DFT results

Q: What does r²SCAN on HSE06 geometries give for a boron-on-nitrogen antisite next to a boron-on-nitrogen antisite (B<sub>N</sub>–B<sub>N</sub>) in h-BN [No. 194] (at the measured lattice, charge +1, spin 1/2, about Cs symmetry, nucleus: B with 1 N at 1.33 Å and 2 B at 1.56 to 1.57 Å, 1.56 Å from the atom with the most spin)?
A: The quadrupole coupling eQVzz/h of ¹¹B is -4.10 MHz and the net spin on the atom (in its Voronoi cell) is 0.111 electrons.